## triclinic MnHfF₆ (P1̄, No. 2)
vdW-DF2 results
remark: doubtful: it includes the strain energy of another functional's geometry
ΔHf: -3.6 eV per atom

## hexagonal V₄GaC₂P (P6̄m2, No. 187)
PET-OMAD-S (machine-learned potential) results
ΔHf: -0.7 eV per atom

## LaYO2H2 (P-4m2), 2 + 2 superlattice
HSE06 results
ΔHf: -2.3 eV per atom

## trigonal BaMg₂P₂O₈ (P3̄, No. 147)
PBEsol results
ΔHf: -2.8 eV per atom

## cubic WPtAgAl (F4̄3m, No. 216)
RPA@r2SCAN results
ΔHf: 0.3 eV per atom

## tetragonal Fr₂K₂OBr₂ (I4/mmm, No. 139)
r2SCAN results
ΔHf: -1.7 eV per atom

## rhombohedral KInS₂ (R3̄m, No. 166)
PBEsol results
ΔHf: -0.9 eV per atom

## orthorhombic HfTaNi₄Si₄ (Cmmm, No. 65)
PBEsol results
ΔHf: -0.7 eV per atom

## trigonal In₆P₂As₃Sb (P3m1, No. 156)
MS1 results
ΔHf: -0.2 eV per atom

## chalcopyrite CuGaSe2 (I-42d)
PET-OMat-S (machine-learned potential) results
ΔHf: -0.5 eV per atom
lab value: formation enthalpy = -316.6 kJ/mol

## Zn2GeO4 (Cmc21)
MACE-MPA-0+D3(BJ) (machine-learned potential) results
ΔHf: -1.6 eV per atom

## orthorhombic Cs₂Pd₃Se₄ (Fmmm, No. 69)
rev-vdW-DF2 results
ΔHf: -0.7 eV per atom

## orthorhombic BaAg₂SiS₄ (I222, No. 23)
r2SCAN results
ΔHf: -1.1 eV per atom

## monoclinic Fr₂CsK₃Cl₆ (C2/m, No. 12)
r2SCAN results
ΔHf: -2.2 eV per atom

## orthorhombic Ge₇C₃ (Imm2, No. 44)
r2SCAN+rVV10+SOC results
ΔHf: 0.5 eV per atom

## trigonal CdGeTeO₆ (P312, No. 149)
LAK results
ΔHf: -1.6 eV per atom

## hexagonal tungsten diarsenide (P6₄22, No. 181)
PBEsol results
ΔHf: 0.3 eV per atom

## rhombohedral Zr₂V₃Al (R3̄m, No. 166)
r2SCAN+SOC results
ΔHf: -0.1 eV per atom

## tetragonal CaZn₂Ag₂ (I4/mmm, No. 139)
r2SCAN results
ΔHf: -0.2 eV per atom

## monoclinic In₂TeSSe (Cc, No. 9)
PBEsol results
ΔHf: -0.4 eV per atom

## tetragonal In₅NSb₄ (I4̄, No. 82)
optPBE-vdW results
ΔHf: 0.0 eV per atom

## MgSO4 (I-4)
PBEsol results
ΔHf: -2.0 eV per atom
lab value: MgSO4 (Cmcm): formation enthalpy = -2.2195 eV/atom (298 K)

## orthorhombic MoWN (Pmmn, No. 59)
PBEsol results
ΔHf: -0.3 eV per atom

## ZrTi3S8 (P1)
PBEsol results
ΔHf: -1.3 eV per atom

## CsRbCaF4 (I4mm)
rSCAN results
ΔHf: -3.5 eV per atom

## trigonal InGaAl₂Sb₄ (P3m1, No. 156)
PBEsol results
ΔHf: -0.1 eV per atom

## cubic CrFe₄Pt (F4̄3m, No. 216)
r2SCAN results
ΔHf: 0.1 eV per atom

## orthorhombic Bi₂S₂Se (Immm, No. 71)
MACE-MPA-0 (machine-learned potential) results
ΔHf: -0.3 eV per atom

## orthorhombic ScYPt₂ (Amm2, No. 38)
PET-MAD-S 1.6 (machine-learned potential) results
ΔHf: -1.3 eV per atom

## orthorhombic TaIr (Cmmm, No. 65)
r2SCAN results
ΔHf: -0.6 eV per atom

## tetragonal BeZn₄Se₅ (I4̄m2, No. 119)
r2SCAN results
ΔHf: -0.8 eV per atom

## tetragonal V₂MoRh (P4/mmm, No. 123)
RPA@r2SCAN results
ΔHf: -0.3 eV per atom